Within r²SCAN, barium aluminosilicate (space group P21/c) is found to have a calculated VBM–CBM gap of 5.57 eV.